First-principles data

Compound	Case	Functional	Remark	Result
bare tungsten(110)	reaction HfCl4 → HfCl3* + Cl* at a full inhibitor layer of phenylphosphonic acid (bound by PhPO3H2 → PC6H6O3* + ½ H2; 2.0 per nm²), in-plane cell area 1.48 nm², pressure of the gas 10 Pa	transition-state theory on optB88-vdW//r2SCAN+rVV10	not checked against measurements; the product can fall back, so it assumes a further step that takes 1 s; with estimated vibrations	log10 of the net rate per site in s⁻¹ at 150 °C, ignoring competing reactions -3.6; log10 of the net rate per site in s⁻¹ at 250 °C, ignoring competing reactions -4.8; log10 of the net rate per site in s⁻¹ at 350 °C, ignoring competing reactions -6.3
bare TiN(100)	tricarbonyl(trimethylenemethane)ruthenium adsorbed on a full inhibitor layer of dichlorodimethylsilane (bound by SiMe2Cl2 → SiC2H6Cl* + Cl*; 1.7 per nm²), less one molecule per cell,, 1.78 nm² cell	transition-state theory on optB88-vdW//r2SCAN+rVV10	not checked against measurements; its electronic state is in doubt; with estimated vibrations	Arrhenius activation energy Ea,des for desorption of the intact molecule, T = 250 °C 1.17 eV; log10 of the rate coefficient for molecular desorption in s⁻¹ at 150 °C 5.3; log10 of the rate coefficient for molecular desorption in s⁻¹ at 250 °C 8.0; log10 of the rate coefficient for molecular desorption in s⁻¹ at 350 °C 9.8
α-cristobalite SiO2(101) (Si-H coverage 4.9 nm⁻²)	reaction Ru(PhEt)(Et-chd) → RuC16H22(H)* (in which its Ru-C bond parts, with what it took from the surface in brackets; Ru(PhEt)(Et-chd) = (1-ethyl-1,4-cyclohexadiene)(ethylbenzene)ruthenium), 1.63 nm² periodic slab model	optB88-vdW//r2SCAN+rVV10	r2SCAN+rVV10 missed its lab check on barriers; a lower path may exist	Ea from the adsorbed state 1.55 eV; TS energy relative to separated reactants 0.64 eV
aminated monoclinic HfO2(001), with 3.8 bridging NH2 and 3.8 bridging OH per nm²	reaction O-H* + Hf(NMe2)4 → O-Hf(NMe2)3* + HNMe2 (Hf(NMe2)4 = tetrakis(dimethylamido)hafnium), 1.06 nm² cell, gas at 10 Pa	transition-state theory on rev-vdW-DF2//r2SCAN+rVV10	this method missed its lab check on sticking probabilities; a lower path may exist; crowded by its periodic images; the slab has a lower form	Arrhenius activation energy of the reaction from the adsorbed state at 250 °C 0.12 eV; log k (base 10, k in s⁻¹) for the surface reaction from the adsorbed state at 250 °C 12.8; log10 of the rate constant of the reverse reaction in s⁻¹ at 250 °C 11.5; lg of the reactive collision probability at the surface at 250 °C -3.1
bare cobalt(0001)	reaction CoCp2 → Co(C5H5)* + C5H5* (CoCp2 = bis(cyclopentadienyl)cobalt) at a full inhibitor layer of butanethiol (bound by BuSH → C4H9S* + ½ H2; 6.1 per nm²), 1.47 nm² periodic slab model	optB88-vdW//r2SCAN+rVV10	not checked against measurements; a surface atom is drawn up, over an unknown barrier; from a constrained structure, not a true saddle	TS energy relative to separated reactants 4.13 eV; shift of the transition-state energy by the inhibitor, inhibited less uninhibited surface, each at its best site 4.96 eV
bare copper(111)	reaction HfCl4 → HfCl3* + Cl* at a full inhibitor layer of FC6H4NH2 (bound by FC6H4NH2 → C6H5NF* + ½ H2; 5.4 per nm²), less one molecule per cell,, 1.48 nm² periodic slab model	optB88-vdW//r2SCAN+rVV10	not checked against measurements; the inhibitors move aside, over an unknown barrier; the top may be a constrained point on the way into the layer	TS energy relative to separated reactants 0.49 eV; Ea from the adsorbed state 1.03 eV; shift of the transition-state energy by the inhibitor, inhibited less uninhibited surface, each at its best site 1.20 eV
β-Si3N4(0001) with 6.0 OH and 6.0 NH per nm², carrying the product of O-H* + Ru(EtCp)(dmpd) → O-Ru(EtCp)* + Hdmpd	reaction Ru(EtCp)* + H2 → RuH(EtCp)* + H* (with that H on an atom that held the fragment), 1.50 nm² periodic slab model	r2SCAN+rVV10	the reference surface relaxed to a lower form; the slab has a lower form	length of the new H-O bond in the product 0.97 Å; length of the new Ru-H bond in the product 1.67 Å
Cu2O(100) with 5.6 bridging OH per nm² (a model of copper's native oxide), carrying the product of O-H* + CoCp2 → O-Co(C5H5)* + CpH	reaction Co(C5H5)* + H2 → CoH(C5H5)* + H* (with that H on an atom that held the fragment), 1.43 nm² periodic slab model	rev-vdW-DF2//r2SCAN+rVV10	not checked against measurements; a bond of the adsorbed molecule is much longer than in the gas; a spin crossing wasn't calculated; the precursor's own reaction is doubtful	Ea from the adsorbed state 0.72 eV
a-InGaZnO4 with an OH site density of 6.9 sites/nm²	reaction O-H* + RuO4 → O-RuO3(OH)*, 1.16 nm² periodic slab model	r2SCAN+rVV10	not checked against measurements; one patch of a glass that a learned potential made; the slab has a lower form	ΔE_rxn (separated reactants → adsorbed products) -0.14 eV
bare Ru(0001)	reaction HfCp(NMe2)3 → Hf(C5H5)(NMe2)2* + NMe2* (HfCp(NMe2)3 = (cyclopentadienyl)tris(dimethylamido)hafnium) at a full inhibitor layer of butyl(dimethylamino)dimethylsilane (bound by SiMe2(nBu)(NMe2) → SiC8H20N* + ½ H2; 1.9 per nm²), 1.57 nm² cell, gas at 10 Pa	transition-state theory on optB88-vdW//r2SCAN+rVV10	not checked against measurements; a product has no bond to the surface, and might desorb; other bonds change too; the inhibitors move aside, over an unknown barrier; the product can fall back, so it assumes a further step that takes 1 s; with estimated vibrations	log10 of the net rate per site in s⁻¹ at 150 °C, ignoring competing reactions -25.4; log10 of the net rate per site in s⁻¹ at 250 °C, ignoring competing reactions -22.0; log10 of the net rate per site in s⁻¹ at 350 °C, ignoring competing reactions -21.2
native oxide of tungsten, modeled as amorphous WO3 with 4.1 OH per nm²	MoO2Cl2 adsorbed on a full inhibitor layer of trimethoxy(propyl)silane (bound by Si(nPr)(OMe)3 + H* → SiC5H13O2* + CH4O; 2.0 per nm²), 1.46 nm² periodic slab model	rev-vdW-DF2//r2SCAN+rVV10	not checked against measurements; one patch of a glass that a learned potential made	energy of molecular adsorption, with negative values meaning bound -0.54 eV
wurtzite CoO(0001) with 5.7 bridging OH per nm² (a model of cobalt's native oxide), carrying the product of RuCp2 → C10H9Ru* + H* (by C-H scission, and then H2O leaves to the gas, taking the surface's OH with it)	reaction Ru(C5H5)(C5H4)* + H2 → RuH(C5H4)* + CpH, in-plane cell area 1.40 nm², pressure of the gas 10 Pa	transition-state theory on HSE06-D3(BJ)//r2SCAN+rVV10	not checked against measurements; the precursor's own reaction is doubtful	log10 of the net rate per site in s⁻¹ at 150 °C, ignoring competing reactions -26.5; log10 of the net rate per site in s⁻¹ at 250 °C, ignoring competing reactions -19.9; log10 of the net rate per site in s⁻¹ at 350 °C, ignoring competing reactions -15.5; log10 of the net rate per site in s⁻¹ at 450 °C, ignoring competing reactions -12.4
bare cubic TaN(100), distorted	HfCl4 adsorbed on a full inhibitor layer of aniline (bound by aniline → C6H6N* + ½ H2; 3.9 per nm²), less one molecule per cell,, 1.54 nm² periodic slab model	rev-vdW-DF2//r2SCAN+rVV10	not checked against measurements; its electronic state is in doubt; the ideal slab's distortion is peculiar to this cell	energy of molecular adsorption, with negative values meaning bound -2.57 eV
bare platinum(111)	reaction Ru(EtCp)(NC4H4) → C11H12NRu* + H* (by C-H scission; Ru(EtCp)(NC4H4) = (ethylcyclopentadienyl)(pyrrolyl)ruthenium), 1.07 nm² periodic slab model	r2SCAN+rVV10	its electronic state is in doubt	q_Bader of the reacting C atom at the transition state 0.22 e; q_Bader of the reacting H atom at the transition state 0.09 e
bare Rh(111)	reaction [C6H5N]H* + Hf(NMe2)4 → [C6H5N]Hf(NMe2)3* + HNMe2 (Hf(NMe2)4 = tetrakis(dimethylamido)hafnium) at a full inhibitor layer of aniline (bound by aniline → C6H6N* + ½ H2; 3.0 per nm²), 0.99 nm² cell, gas at 10 Pa	transition-state theory on r2SCAN+rVV10	not checked against measurements; r2SCAN+rVV10's magnetism here may be an artefact; with estimated vibrations	Arrhenius activation energy of the reaction from the adsorbed state at 250 °C 0.68 eV; log10(ν / s⁻¹) of the reaction out of the adsorbed state at 250 °C 8.5; log k (base 10, k in s⁻¹) for the surface reaction from the adsorbed state at 250 °C 2.0; log10 of the rate constant of the reverse reaction in s⁻¹ at 250 °C 5.9; Arrhenius activation energy for desorption of the gaseous product at 250 °C 0.78 eV; log10 of the prefactor of desorption of the gaseous product in s⁻¹ at 250 °C 18.3
bare Pt(111) versus amorphous SiO2 with 4.1 OH per nm²	initial uptake of (2,4-dimethylpentadienyl)(ethylcyclopentadienyl)ruthenium with no inhibitor, precursor at 10 Pa	transition-state theory on rev-vdW-DF2//r2SCAN+rVV10 (no better than guessing on published processes)	this method missed its lab check on sticking probabilities; first steps on ideal surfaces, not a film's selectivity; one patch of a glass that a learned potential made; the limits are for a further step that takes 1 s or no time; the slab has a lower form; this approach missed its lab check on selectivity; uptake on Pt(111) may be too high; uptake on SiO2 is rough	lower bound on the base-10 logarithm of the uptake rate on Pt(111) relative to SiO2 at 150 °C 0.1; upper estimate of log10 of the uptake rate on Pt(111) relative to SiO2 at 150 °C 9.6
clean (010) surface of orthorhombic NiSi (Pnma, b < a and b < c)	reaction Ru(tmm)(CO)3 → Ru(tmm)(CO)2* + CO* (Ru(tmm)(CO)3 = tricarbonyl(trimethylenemethane)ruthenium) at a full inhibitor layer of aniline (bound by aniline → C6H6N* + H*; 2.7 per nm²), less one molecule per cell,, in-plane cell area 1.13 nm², pressure of the gas 10 Pa	transition-state theory on r2SCAN+rVV10	not checked against measurements; from a constrained structure, not a true saddle; the product can fall back, so it assumes a further step that takes 1 s; the slab has a lower form; the top may be a constrained point on the way into the layer; with estimated vibrations	log10 of the net rate per site in s⁻¹ at 150 °C, ignoring competing reactions -2.1; log10 of the net rate per site in s⁻¹ at 250 °C, ignoring competing reactions -2.1
clean amorphous Al2O3	reaction Ru(tmm)(CO)3 → Ru(tmm)(CO)2* + CO (Ru(tmm)(CO)3 = tricarbonyl(trimethylenemethane)ruthenium) at a full inhibitor layer of (dimethylamino)trimethylsilane (bound by SiMe3(NMe2) → SiC4H12N* + CH3*; 0.9 per nm²), 1.11 nm² periodic slab model	rev-vdW-DF2//r2SCAN+rVV10	not checked against measurements; one patch of a glass that a learned potential made	ΔE_rxn (separated reactants → adsorbed products) 0.74 eV
Si(100)-(2×1) with H-Si-Si-H surface dimers (one H per dimer atom)	reaction Si-H* + Ru(tmm)(CO)3 → Si-Ru(CO)3(tmm·H)* (Ru(tmm)(CO)3 = tricarbonyl(trimethylenemethane)ruthenium), 1.18 nm² periodic slab model	ωB97M-V//r2SCAN+rVV10	not checked against measurements	reaction energy to the adsorbed products relative to the separated reactants (annealed surface) -1.71 eV
bare molybdenum(110)	reaction [C5H4N]* + MoO2Cl2 → Cl* + [C5H4N]MoO2Cl* at a full inhibitor layer of pyridine (bound by pyridine → C5H4N* + ½ H2; 4.6 per nm²), 1.54 nm² periodic slab model	rev-vdW-DF2//r2SCAN+rVV10	not checked against measurements; from a constrained structure, not a true saddle; the adsorbed precursor is ionized, so this holds only at about one per cell	Ea from the adsorbed state 1.30 eV
hydroxylated (-111) surface of monoclinic ZrO2, with 4.5 bridging OH groups per nm²	reaction O-H* + Ru(cymene)(chd) → O-Ru(chd)(cymene·H)* (Ru(cymene)(chd) = (1,3-cyclohexadiene)(p-cymene)ruthenium), in-plane cell area 1.33 nm², pressure of the gas 10 Pa	transition-state theory on optB88-vdW//r2SCAN+rVV10	r2SCAN+rVV10 missed its lab check on sticking probabilities; a lower path may exist; the product can fall back, so it assumes a further step that takes 1 s; with estimated vibrations	log10 of the net rate per site in s⁻¹ at 150 °C, ignoring competing reactions -15.3; log10 of the net rate per site in s⁻¹ at 250 °C, ignoring competing reactions -15.2; log10 of the net rate per site in s⁻¹ at 350 °C, ignoring competing reactions -15.2; log10 of the net rate per site in s⁻¹ at 450 °C, ignoring competing reactions -15.2
disordered RuO2 on Ru(0001) with an OH density of 3.8 nm⁻² (ruthenium native-oxide model)	reaction HfCp(OMe)3 → Hf(OMe)3* + C5H5* (HfCp(OMe)3 = (cyclopentadienyl)trimethoxohafnium), 1.57 nm² periodic slab model	r2SCAN+rVV10	this method missed its lab check on barriers; a lower path may exist; one patch of a glass that a learned potential made	TS energy relative to separated reactants -1.03 eV
amorphous TiO2 with 4.1 OH per nm², carrying the product of O-H* + Ru(acac)3 → O-Ru(acac)2* + Hacac	reaction Ru(acac)2* + H2 → RuH(acac)* + Hacac, in-plane cell area 1.46 nm², pressure of the gas 10 Pa	transition-state theory on r2SCAN+rVV10	not checked against measurements; one patch of a glass that a learned potential made; the precursor's own reaction is doubtful; the saddle covers only part of the step	Arrhenius activation energy of the reaction from the adsorbed state at 250 °C 1.47 eV; log10(ν / s⁻¹) of the reaction out of the adsorbed state at 250 °C 12.4; log k (base 10, k in s⁻¹) for the surface reaction from the adsorbed state at 250 °C -1.8; log10 of the rate constant of the reverse reaction in s⁻¹ at 250 °C 9.2; lg of the reactive collision probability at the surface at 250 °C -15.3
hydroxylated (0001) surface of wurtzite ZnO with 5.6 bridging OH groups per nm²	reaction O-H* + Hf(NMe2)4 → O-Hf(NMe2)3* + HNMe2 (Hf(NMe2)4 = tetrakis(dimethylamido)hafnium) at a full inhibitor layer of (dimethylamino)trimethylsilane (bound by SiMe3(NMe2) + H* → SiC3H9* + C2H7N; 2.8 per nm²), in-plane cell area 1.44 nm², pressure of the gas 10 Pa	transition-state theory on HSE06-D3(BJ)//r2SCAN+rVV10	not checked against measurements; the polar slab has an unscreened field; with estimated vibrations	log k (base 10, k in s⁻¹) for the surface reaction from the adsorbed state at 250 °C -21.5